DFT results

According to MACE-MPA-0 (machine-learned potential), TiTaWN3 in Pm has an incompressibility of 336 GPa.
According to PBEsol, RbAgCl2 in P-3m1 has an elastic modulus C44 of 6.94 GPa.
At the SevenNet-l3i5 (machine-learned potential) level, InB4As5 in R3m (remark: doubtful: it relaxed to a cell whose proportions differ from the given one's by over 8%) shows a formation energy per atom of 0.02 eV atom⁻¹.
At the LDA level, MnFe3 in P4/mmm shows a crystal density of 8.913 g/cm3, a mean nearest-neighbour distance of 2.377 Å, a cell length a of 2.734 Å, a length of lattice vector c of 5.545 Å and a d_min(Fe–any atom) of 2.376 Å.
According to PBEsol, GeSc2Te4 in I-4m2 has a crystal density of 5.735 g/cm3, a mean nearest-neighbour distance of 2.880 Å, a cell length a of 5.816 Å, a length of lattice vector c of 11.52 Å and a Sc-site bond length averaged over the 6 nearest neighbours of 2.897 Å.
According to PW91, FeYAsS in P4/nmm (collinear AFM, moments changing sign from one (110) plane to the next) (remark: doubtful: it includes the strain energy of another functional's geometry) has a total energy with respect to the ferromagnetically initialised solution of -100.3 meV per Fe atom.
According to r2SCAN, Y2ScGaN4 in R-3m (-3% strain applied along the [1-100] axis) has a hole eff. mass (directional harmonic avg.) of 0.623 m₀, an energy relative to the unstrained structure of 7.890 meV per atom and an applied uniaxial stress (σ > 0 for tension) of -6.953 GPa.
At the PBEsol level, Ga7N4P3 in R3m shows a formation energy per atom of -0.28 eV atom⁻¹.